alpha-AlF3(11-20), reaction Al* + F* + HI(g) → AlI* + HF(g) at a top Al atom (originally bonded to 5 F), 1.39 nm² supercell
functional: ωB97M-V//r2SCAN+rVV10
remark: not checked against measurements
ligand-uptake reaction energy: 0.31 eV

(0001) surface of fluorinated α-Al2O3, 10.2 F atoms/nm², reaction Al(OiPr)* + F* + iPrOH(g) → Al(OiPr)2* + HF(g) at a top Al atom (originally bonded to 3 F and 3 O), 1.37 nm² supercell with the surface rebuilt
functional: HSE06-D3(BJ)//r2SCAN+rVV10
remark: not checked against measurements; the surface has many rebuilt forms, and lower ones may exist
ligand-uptake reaction energy: -0.54 eV

HfF4(100) with one added HfF4 unit, reaction Hf(OCH3)3* + F* + CH3OH(g) → Hf(OCH3)4* + HF(g) at the added Hf atom (originally bonded to 6 F), 1.52 nm² cell
functional: ωB97M-V//r2SCAN+rVV10
remark: not checked against measurements
ligand-uptake reaction energy: 0.28 eV

clean Y2O3(111) slab with the bixbyite structure, reaction Y(CF3COO)2* + CF3COOH(g) → Y(CF3COO)3* + H* (on O) at a top Y atom (originally bonded to 5 O), 1.94 nm² supercell
functional: rev-vdW-DF2//r2SCAN+rVV10
remark: not checked against measurements; a state may be metastable
ligand-uptake reaction energy: -1.98 eV

m-HfO2(-111) fluorinated to 18.3 F per nm², reaction HfH3* + F* + H2(g) → HfH4* + HF(g) at a top Hf atom (originally bonded to 6 F; already out on the surface, 6.3 Å from its lattice site), 1.31 nm² supercell with the surface rebuilt
functional: ωB97M-V//r2SCAN+rVV10
remark: not checked against measurements; includes a rearrangement of the surface; the last uptake includes an O atom's return to its site; the surface has many rebuilt forms, and lower ones may exist; the surface is metastable, as it has a lower form
ligand-uptake reaction energy: 1.97 eV

SnF4(001), reaction Sn(OH)3* + F* + H2O(g) → Sn(OH)4* + HF(g) at a top Sn atom (originally bonded to 6 F), 1.65 nm² cell
functional: ωB97M-V//r2SCAN+rVV10
remark: not checked against measurements; a state is an ion pair, not a neutral adsorbed molecule
ligand-uptake reaction energy: 0.01 eV